Compound & Symmetry & System & Functional & Remark & Result \\
\hline
an N vacancy near the interface of SiO2 on Si3N4 & - & 0.7 Å into the amorphous Si3N4 from interface 1, at a site bonded to 3 Si & TASK & one site in one model; shallow levels aren't counted; the defect moves or rebonds away from this site & equilibrium charge state for E_F = E_VBM of a-Si3N4 1 e; equilibrium charge state at E_F = E_C in a-Si3N4 -1 e \\
O vacancy near where Al2O3 meets the (0001) face of 4H-SiC & - & interface 1, 4H-SiC (0001) (Si face)/amorphous Al2O3, d = 5.4 Å into the Al2O3, site bonded to 3 Al atoms & DFT (r2SCAN) & one site in one model; one charge is only metastable; the same calculation in HSE06 missed its lab check & thermodynamic charge-state transition energy (+1/0) measured from the valence band top of 4H-SiC -0.53 eV \\
aqueous cleavage of the Si-P bond of SiH2(OH)-PH2 (a cluster model of phosphorus-doped silicon) by F⁻ & - & 3 added explicit waters, c(etchant) = 1 mol/L, along the associative path & LC-ωPBE-D3(BJ)/SMD//B3LYP-D4 & this method missed its lab check & ΔG_PC relative to isolated reactants (T = 25 °C) -27.1 kJ mol⁻¹ \\
an adatom of Ti on the Se face on free-standing monolayer MoSSe (Janus 2H) & - & - & dielectric-dependent range-separated hybrid r²SCAN & such values missed their lab check & double donor level (2+/+) above E_v 0.36 eV; double donor level (2+/+) below E_c 2.23 eV; ε(+2/+1) − E_vac -5.97 eV \\
a single Ru adatom on Ta(110) with Ti in a quarter of its top layer & - & - & transition-state theory on r²SCAN+rVV10 with PBEsol's prefactor & not checked against measurements; the slab's magnetism may be an artefact; the added element's arrangement is assumed & hopping rate per path in the easiest direction at 25 °C 0.073 s⁻¹; hopping rate per path in the easiest direction at 100 °C 36 s⁻¹; hopping rate per path in the easiest direction at 250 °C 42000 s⁻¹; hopping rate per path in the easiest direction at 400 °C 2.1e+06 s⁻¹ \\
regular Si-O bond near the interface of SiO2 on the polar faces of GaN & - & 1.3 Å into the amorphous SiO2 from interface 1, the Ga face, (0001), of GaN against SiO2, total charge 0, reaction: Si-O + H2O → Si-OH + H-O & HISS & one path at one site in one model; an end point may not be fully relaxed; the path dips below its end; the products have a lower arrangement; not checked against measurements & reaction energy, ΔE 0.25 eV \\
Si-N bond breaking by HF + H3O⁺ (aqueous, SiO_xN_y cluster model Si(OSiH3)2(NH2)-NHSiH3) & - & associative mechanism, 3 additional explicit waters, preformed etchant complex at 1 mol/L & LC-ωPBE-D3(BJ)/SMD//B3LYP-D4 & this method missed its lab check & G(reactant complex) − G(separated reactants) at 25 °C -12.6 kJ mol⁻¹; free energy of activation from the separated reactants to the first transition state at 25 °C (Si–F bond formation with 2 hydrogen transfers) 3.8 kJ mol⁻¹; Gibbs free energy of the first intermediate (adduct) relative to the separated reactants at 25 °C -46.9 kJ mol⁻¹; G_rel of the 2nd TS (H transfer, 25 °C, reference: reactants at infinite separation) -31.1 kJ mol⁻¹; free energy of intermediate 2 (an adduct) with respect to the isolated reactants at 25 °C -55.1 kJ mol⁻¹; Gibbs energy ΔG of transition state 3 (silicon–oxygen bond formation) at 25 °C with respect to the reactants at infinite separation -37.9 kJ mol⁻¹ \\
amorphous Si3N4 with 4.3 NH2 and 4.3 NH per nm² & - & tetrakis(dimethylamido)hafnium adsorbed on a full inhibitor layer of acetic acid (bound by AcOH + NH2* → C2H3O2* + NH3; 4.3 per nm²), less one molecule per cell,, 1.16 nm² cell & transition-state theory on r²SCAN+rVV10 & not checked against measurements; one patch of a glass that a learned potential made; the slab has a lower form; with estimated vibrations & Arrhenius activation energy of molecular desorption at 250 °C 1.11 eV; log₁₀ of the Arrhenius prefactor for desorption of the intact molecule, in s⁻¹, at 250 °C 21.8; log10 of the rate coefficient for molecular desorption in s⁻¹ at 150 °C 8.6; log10 of the rate coefficient for molecular desorption in s⁻¹ at 250 °C 11.1; log10 of the rate coefficient for molecular desorption in s⁻¹ at 350 °C 12.9 \\
the gas-phase dissociative ionization e⁻ + ZnCl(OMe) → ZnCl⁺ + OCH3 + 2 e⁻ & - & - & B2GP-PLYP-D3(BJ)//ωB97X-D3(BJ) & not checked against measurements & thermodynamic threshold (T = 0 K) 12.41 eV \\
the gas-phase reaction SiH3(NHiPr) → SiH2 + iPrNH2 & - & - & PBE0-D3(BJ) & not checked against measurements; the saddle lies below the separated products & ΔH^‡(298 K), single step 270.6 kJ mol⁻¹; Δ‡S (one step, 298 K, 1 bar) -6 J/(mol K) \\
isolated neutral Cr–W diatomic system & - & head-on impact, CM-frame energies, lowest electronic state obtained & scalar-relativistic r²SCAN & not checked against measurements & minimum internuclear distance at a collision energy of 300 eV 0.836 Å; minimum internuclear distance at a collision energy of 1000 eV 0.630 Å; minimum internuclear distance at a collision energy of 3000 eV 0.4543 Å \\
an O vacancy with 2 N in place of 2 O beside it near the interface of amorphous Al2O3 on amorphous InGaZnO4 & - & 0.4 Å into the amorphous Al2O3 from interface 2 & hybrid DFT (HSE06) & one site in one model; this method missed its lab check & isotropic hyperfine coupling constant A_iso of the 14N nucleus with the most spin density, charge state +3 27.6 MHz \\
MgO & Fm-3m & Sr on Mg's site, neutral & DFT-PBEsol & - & onsite force constant Φ_ii of the strontium atom along any direction 19.4 eV/Å² \\
reduced-density amorphous InGaZnO4 (ρ = 4.75 g cm⁻³) & - & O atom (bonded to 1 In, 1 Ga and 1 Zn; 3.65 Å from the defect) at interstitial H (charge -1; as H on metal; nearest metals Ga at 1.5 Å, Ga at 3.6 Å, Ga at 3.6 Å and Zn at 3.9 Å) & HSE06 on r²SCAN geometries & such values missed their lab check; a learned potential made the glass; usually not the lowest form at this charge & ¹⁷O quadrupolar coupling constant C_Q 4.51 MHz \\
bare W(110) & - & C atom (in C2H6Al; bonded to 3 H and Al, and to W of the surface) of reacted AlMe2Cl (split into C2H6Al (on W) and Cl (on W)), coverage 0.88 per nm² & r²SCAN ΔSCF on r²SCAN+rVV10 geometries & not checked against measurements; other products may be lower & ΔBE(C 1s) vs. C bonded to 3 H and Al in AlMe2Cl(g) (adsorbate-free surface work function added) -1.62 eV; initial-state part of the C 1s shift (relative to C bonded to 3 H and Al in gaseous AlMe2Cl, after adding the adsorbate-free surface's work function) 1.34 eV; final-state (screening) part of the C 1s shift (relative to C bonded to 3 H and Al in gaseous AlMe2Cl, after adding the adsorbate-free surface's work function) -2.96 eV \\
LaF3 (0001) surface & - & reaction La* + 3 F* + 2 CH3OH(g) → La vacancy + LaF(OCH3)2(g) + 2 HF(g) at a top La atom (originally bonded to 9 F), periodic surface cell, 1.33 nm² in area & RPBE//r²SCAN+rVV10 & r2SCAN+rVV10 missed its lab check on which materials etch & energy change of the overall reaction per etched atom 4.39 eV \\
Ruddlesden-Popper-type Ba3Zr2O7 & - & pseudomorphic (001) layer, in-plane strain ε_xx = ε_yy = 0%, I4/mmm, indexed on the ideal RP cell with b ≥ a & PBEsol on r²SCAN+rVV10 geometries & this method missed its lab check; functionals give different space groups & ion-clamped dielectric constant in the a direction 4.66; bb component of the electronic dielectric tensor 4.66; clamped-ion dielectric constant in the c direction 4.73 \\
H-covered In0.5Ga0.5P(001)-2×2 & - & band of the symmetric P-H stretch of PH2 bonded to P (one mode per cell) at the reacting site after the step PH3(g) + H* → PH2* + H2(g) (at a surface P atom; with one H on each dimer), computational cell 1.3 nm² in area & rev-vdW-DF2 & the product may have lower forms & vibrational frequency in the harmonic approximation 2279 cm^-1 \\
CH3/CoSi2(111) (Si-terminated, Si precoverage 16.1 nm⁻²) & - & slab area 1.12 × 10⁻¹⁴ cm² per cell & rev-vdW-DF2 & this method missed its lab check on clean surfaces & E_ads (negative if bound) -2.76 eV; change in adsorbate binding energy from the clean surface (positive = weakened, negative = strengthened) -0.41 eV \\
OSG network (SiCOH) of composition Si32C16O48H32 whose bridging units are 25% CH2 & - & one He atom & r²SCAN on r²SCAN+rVV10 geometries & not checked against measurements; the glass is a bond-switching model & median over 5 cells of the minimum solution energy (relative to the free gas, negative if bound) 0.00 eV \\
7-cation-layer rutile (P42/mnm) TiO2(001) slab in vacuum & - & clean slab & r²SCAN+rVV10 & not checked against measurements & average nearest-neighbour bond length in cation plane 1 counted inwards from the surface (mean of upper and lower faces) 1.825 Å; average nearest-neighbour bond length in cation plane 2 counted inwards from the surface (mean of upper and lower faces) 1.951 Å; average nearest-neighbour bond length in cation plane 3 counted inwards from the surface (mean of upper and lower faces) 1.924 Å; average nearest-neighbour bond length in cation plane 4 counted inwards from the surface (mean of upper and lower faces) 1.938 Å \\
monoclinic zirconium oxide & - & Mg_Zr & DD-RSH-CAM & this charge state isn't settled & nearest-neighbor Mg-O distance (charge state -2) 2.05 Å; Mg displacement from the ideal lattice site, charge state -2 0.09 Å \\
gas-phase dissociative electron attachment e⁻ + SiH3(hmds) → SiH2(hmds) + H⁻ & - & hmds: bis(trimethylsilyl)amido & PBE0-D3(BJ)//ωB97X-D3(BJ) & not checked against measurements & thermodynamic threshold (T = 0 K) 3.07 eV \\
gas-phase fragmentation pathway [CuF]⁺ → [F]⁺ + Cu & - & - & ωB97M-V//ωB97X-D3(BJ) & not checked against measurements; the double hybrid and the other functionals disagree & dissociation energy at 0 K 11.29 eV \\
wurtzite Ga0.75Sc0.25N containing 16.7 at.% yttrium relative to total cations & - & zero external stress, random alloy modelled by one Ga28Sc12Y8N48 SQS & hybrid DFT (HSE06) & not checked against measurements & a 3.395 Å; c-axis length 5.213 Å \\
I-loss channel forming RuI(CO)2⁻ in DEA to gaseous RuI2(CO)2 & - & - & PBE0-D3(BJ)//ωB97X-D3(BJ) & not checked against measurements & thermodynamic threshold (T = 0 K) -0.53 eV \\
hexagonal ZrRuSi & #189 & geometry optimized at the r²SCAN level & DFT (r2SCAN) & - & v_F (Fermi-surface average) 5.12 ×10⁵ m/s \\
H-terminated GaN(0001) & - & reaction H* + H* → H2(g) (recombinative desorption) at two neighbouring top atoms (Sc-H and Ga-H), H on 3 of every 4 surface atoms, 1.05 nm² slab cell & r²SCAN+rVV10 & this method missed its lab check on barriers & activation energy 1.04 eV; E_a,rev (from adsorbed products) 0.25 eV; maximum uphill energy along the full pathway through desorption, from any state to any later one 1.07 eV \\
gas-phase dissociative electron attachment e⁻ + MoO2(NMe2)2 → MoO2(NMe2)⁻ + NMe2 & - & - & B2GP-PLYP-D3(BJ)//ωB97X-D3(BJ) & not checked against measurements & thermodynamic threshold (T = 0 K) 2.12 eV \\
methyl-terminated OSG (SiCOH) with Me/Si ≈ 0.33 (Si30C10O55H30 cell) & - & reaction Si-O + NH3 → Si-NH2 + H-O of one molecule with one Si-O bond, one 1.61 Å bond taken as typical, in a 132° Si–O–Si linkage with 4 O on the attacked Si and 2 Si on the leaving-group O, once the product has formed & r²SCAN+rVV10 & the glass is a bond-switching model & partial charge of the attacked silicon from Bader analysis 3.24 e; partial charge (Bader) on the leaving O -1.52 e; AIM charge on the nitrogen atom from the reactant molecule -1.62 e; net Bader charge on the transferring H 0.65 e \\
adsorbate-free Ir(111) & - & In atom (in C2H6In; bonded to 2 C, and to 3 Ir of the surface) of the adsorbed product of the step InMe3 → InMe2* + Me*, surface coverage 0.98 nm⁻² & r²SCAN on r²SCAN+rVV10 geometries & the product may have lower forms & net Bader charge of the indium atom in the ground state 1.06 e; Bader charge on In in the core-hole state, including the charge of the hole 1.27 e; extra electrons in the adsorbate's Bader volumes with the core hole relative to the ground state (overestimate of charge transfer) 0.77 \\
3C-carborundum & - & nearest-neighbor Va_Si–Va_C pair, 3C polytype, charge 0, spin 1, about C3v symmetry, nucleus: C with 4 Si at 1.88 to 1.91 Å, 2.98 Å from the atom with the most spin, mean of 6 alike & r²SCAN on HSE06 geometries & in a test radical the isotropic part was over 25% off the all-electron value & ¹³C Fermi contact term a 7.25 MHz; dipolar ¹³C hyperfine coupling constant T (A∥ = a_iso + 2T) 1.72 MHz \\